According to MACE-MPA-0 (machine-learned potential), Ir₂NiAg₂Cu₇ [Pmm2] has a lowest optical phonon at the zone centre (negative if imaginary) of 64.00 cm⁻¹.